- CCHCCHC(ads) on Ru(0001): rev-vdW-DF2 (remark: this method missed its lab check) formation energy w.r.t. CH4(g) + H2(g) 4.98 eV
- Ir(acac) adsorbed on Ir(211), acac: acetylacetonate: optB88-vdW//rev-vdW-DF2 (remark: the same calculation in rev-vdW-DF2 missed its lab check) formation energy relative to Ir(s), CH4(g), H2O(g) and H2(g) 3.73 eV